[RPBE ΔSCF on r²SCAN+rVV10 geometries] O(2×1)/Mo(110) with threefold-hollow adsorption at θ_O = 0.5, surface Mo atom (bonded to O and 10 Mo, and to O and C of the adsorbate; 1.1 Å below the adsorbate-free surface's top heavy atom) beside intact adsorbed Mo(CO)6, surface coverage 0.89 nm⁻² (remark: its lab check passed, but had no case like this; at best metastable, as a reacted form is lower): binding energy Eb of the molybdenum 3d5/2 level with respect to the Fermi energy after calibration to one experimental line = 228.24 eV, ΔBE(Mo 3d5/2) vs. the substrate peak = 0.34 eV
[r2SCAN meta-GGA] the Σ25 (534)[11-2] symmetric tilt grain boundary in bcc Fe (remark: not checked against measurements; r2SCAN probably overstates its magnetism): ideal work of separation referenced to relaxed pristine surfaces = 4.11 J m⁻²
[r2SCAN meta-GGA] alpha-quartz SiO2 (P3221), As on Si's site next to interstitial H, net spin 0 μB at charge 0 and 1 μB at charge -1 (remark: it has rearranged away from the named sites; one charge is never the lowest (negative U)): mass-weighted atomic displacement between the relaxed 0 and -1 charge states = 8.73 amu^½ Å, maximum atomic displacement between charge states 0 and -1 = 1.08 Å
[transition-state theory on r²SCAN+rVV10 with RPBE's prefactor] Ti monomer on Ni(111) (remark: this method missed its lab check on barriers): single-path hopping rate in the most favorable direction at 25 °C = 3e+10 s⁻¹, single-path hopping rate in the most favorable direction at 100 °C = 7.6e+10 s⁻¹
[B2GP-PLYP-D3(BJ)//ωB97X-D3(BJ)] gas-phase dissociative electron attachment e⁻ + SiHMe2 → SiMe2⁻ + H (remark: not checked against measurements): 0 K thermochemical limit for the reaction = 2.40 eV
[r²SCAN molecular dynamics] Si (Fd-3m), recoiling Si atom, bonded to 4 Si, 144-atom cell at 0 K, kicked along [-0.33 -0.95 -1], 49° from pointing at a bonded neighbour, on a line that passes 0.9 Å from the Si atom 3.7 Å ahead, one trajectory after a recoil of 11.9 eV: PKA kinetic energy at t = 3.75 fs = 11.24 eV, PKA kinetic energy at t = 5.03 fs = 10.79 eV, PKA kinetic energy at t = 7.68 fs = 9.68 eV, PKA kinetic energy at t = 11.95 fs = 8.08 eV, PKA kinetic energy at t = 16.59 fs = 7.14 eV, PKA kinetic energy at t = 24.95 fs = 5.60 eV
[HSE06 hybrid DFT] CuAu-I AlGaAs₂, Bi atom occupying an Al lattice site, ordered alloy: shortest Bi–As bond length, q = +2 = 2.66 Å, off-centre displacement of the Bi atom at charge +2 = 0.02 Å, shortest Bi–As bond length, q = +1 = 2.72 Å, off-centre displacement of the Bi atom at charge +1 = 0.01 Å, shortest Bi–As bond length, q = 0 = 2.77 Å, off-centre displacement of the Bi atom at charge 0 = 0.06 Å
[DFT-LDA] Ruddlesden-Popper Sr2HfO4, stress-free, space group P42/ncm, the ideal Ruddlesden-Popper cell's axes a ≤ b, single domain at 0 K and fixed strain: static dielectric tensor component εaa = 22.3, static permittivity in the b direction = 22.3, static k value in the c direction = 14.1
[RPBE on r²SCAN geometries] Ir (Fm-3m), La migration by the vacancy mechanism, on Ir's site, paired with a vacancy of Ir (remark: not checked against measurements; may not be converged with the cell's size): Eb(solute–vacancy), with Eb > 0 for attraction = 0.97 eV
[harmonic transition-state theory on optB88-vdW//rev-vdW-DF2] splitting of surface-bound N₂H₄ into 2 surface-bound NH₂ fragments on rhodium(111) with a pre-existing chlorine coverage of 4.0 atoms per nm², 1.01 nm² of surface per periodic cell (remark: the same calculation in rev-vdW-DF2 missed its lab check on clean surfaces' barriers): log10(kf/s⁻¹) at 200 °C = 9.7, log10(kf/s⁻¹) at 300 °C = 10.4, log10(kf/s⁻¹) at 400 °C = 10.8, log10 of the site-normalized backward rate constant in s⁻¹ at unit coverages, 300 °C = 0.9
[HSE06 (relaxed in HSE06)] amorphous indium gallium zinc oxide (In:Ga:Zn = 1:3:6 in atomic ratio) with interstitial fluorine, fluoride site in the -1 state, F–cation distances 2.11 Å (In), 2.16 Å (Zn), 2.26 Å (Zn), EF at the CB edge, vs. ½F₂ (remark: a learned potential made the glass; not checked against measurements; one site in one model): defect formation energy, q = -1 = -3.29 eV
[r2SCAN meta-GGA] 69° (7̄ 1̄ 4̄)/(1̄ 2̄ 3) asymmetric grain boundary in θ-CuAl₂ (remark: a lower structure may exist): maximum interstitial hole radius, hole centre to nearest atom centre = 2.07 Å
[scalar-relativistic MP2] isolated neutral Si–Fe diatomic system, lowest electronic state found, classical scattering, repulsive part of the potential, vs. center-of-mass energy (remark: not checked against measurements; far from CCSD(T), as second order isn't enough): momentum-transfer cross section at 100 eV = 2.84 Å², momentum-transfer cross section at 300 eV = 1.74 Å², momentum-transfer cross section at 1000 eV = 0.841 Å², momentum-transfer cross section at 3000 eV = 0.384 Å²
[B2GP-PLYP-D3(BJ)//ωB97X-D3(BJ)] gas-phase ion-pair formation e⁻ + LaHEt2 → LaEt2⁺ + H⁻ + e⁻ (remark: not checked against measurements): 0 K thermochemical limit for the reaction = 7.03 eV
[LC-ωPBE-D3(BJ)/SMD//B3LYP-D4] aqueous conversion of H₃PO₄ and Si(OH)₃(OSiH₃) into H₂O and Si(OH)₂(OSiH₃)(OP(O)(OH)₂), undissociated species, c = 1 mol/L, pure H2O as implicit solvent only (remark: checked against only a few measurements): reaction Gibbs energy ΔrG at 25 °C = 3.9 kJ/mol
[r²SCAN on HSE06 geometries] zinc-blende SiGe, H in an interstitial position, an ordered alloy, charge 0, spin 1/2, about C3v symmetry, nucleus: Ge with 4 Si at 2.41 to 2.75 Å, with the most spin (remark: this charge is never the stable one; probably depends on the cell's size; sensitive to the k-mesh): spin density integrated over the atom's Voronoi cell = 0.136 electrons